DFT results

| crystal | symmetry | theory | result |
|---|---|---|---|
| RbRhO2 | R-3m | r2SCAN | lowest optical-branch frequency at the BZ center (negative for an imaginary mode) 99.00 cm^-1; average lattice thermal conductivity at 300 K 26.99 W/(m·K); lattice contribution to the thermal conductivity normal to the c axis at 300 K 35.85 W/(m·K); c-axis lattice thermal conductivity at 300 K 9.281 W/(m·K); average lattice thermal conductivity of the isotopically pure crystal at 300 K 27.64 W/(m·K) |
| BaCaIr2Ge6 | Amm2 | r2SCAN | mean atomic volume 20.4 Å³/atom |